[GGA-PBE] orthorhombic intermetallic IrCo5 (Amm2), under 6 GPa: spin polarization near EF = -22.04 %, maximum spin magnetic moment on a single atom = 1.745 μ_B
[r²SCAN] tetragonal molybdenum(IV) oxide: spin polarization near EF = 99.99 %, maximum spin magnetic moment on a single atom = 1.895 μ_B
[LDA] cubic manganese gallium silver nitride (Mn6GaAgN2) (Fm-3m): spin polarization near EF = 14.76 %
[GGA-PBEsol] O3-NaVS2 (remark: not the ground state; doubtful: the average over energy may be far from the value at the Fermi level itself, and can even change the other way): spin polarization near EF = 99.13 %
[PBE+U] trigonal niobium vanadium oxide (NbV2O6) (P-3m1): spin polarization near EF = 98.09 %, maximum spin magnetic moment on a single atom = 1.688 μ_B
[LDA] trigonal hafnium vanadium telluride (Hf3V2Te10) (P-3m1): spin polarization near EF = 31.99 %, maximum spin magnetic moment on a single atom = 1.124 μ_B
[MS2] SrBeTiPb2 (P4/nmm), +1.5% biaxial strain in the (001) plane: spin polarization near EF = 22.22 %
[GGA-PBEsol] orthorhombic intermetallic Fe4Co (Fmmm), (001) plane strained biaxially by +2%, remaining dimensions unchanged: spin polarization near EF = -5.60 %, maximum spin magnetic moment on a single atom = 2.556 μ_B, mean in-plane stress σ∥ (positive = tensile) = 8.098 GPa
[GGA-PBEsol] WVN2 (P4/mmm), on the lattice of ZrVN2 (remark: doubtful): spin polarization near EF = 24.37 %, maximum spin magnetic moment on a single atom = 1.126 μ_B
[GGA-PBE] Sr2RuTaO6 (P4/mmm) (remark: doubtful): spin polarization near EF = -31.47 %
[GGA-PBE] rhombohedral lanthanum cerium hydride (LaCeH6) (R-3m): spin polarization near EF = 99.14 %, maximum spin magnetic moment on a single atom = 0.941 μ_B
[GGA-PBEsol] trigonal chromium titanium niobium nitride (CrTi4NbN6) (P-3m1), uniaxial strain ε = -1% along [0001]: spin polarization near EF = 2.82 %, axial stress under uniaxial loading (tensile positive) = -3.706 GPa
[r²SCAN] tetragonal calcium titanium vanadium oxide (Ca2TiVO6) (P4/mmm): spin polarization near EF = 99.69 %
[r2SCAN+rVV10] tetragonal intermetallic Fe2Co3Ag3 (P4mm), uniaxial strain ε = +0.75% along [001] (remark: doubtful): spin polarization near EF = -67.43 %
[GGA-PBEsol] rhombohedral intermetallic Ir3PdFe3 (R3): spin polarization near EF = -8.13 %, maximum spin magnetic moment on a single atom = 2.645 μ_B
[WC] orthorhombic CoPdGeSi (Pmm2), constrained to the CoNiGeSi lattice (remark: doubtful): spin polarization near EF = -26.69 %